DFT results

r2SCAN predicts that ZrTiWSi2 [Cmmm, no. 65] has a bulk modulus of 184 GPa.
r2SCAN+D3(BJ)-ATM+SOC gives the (100) surface of Au2Cu2SnSb [I4mm] (8.3 Å film) a work function of 4.6 eV.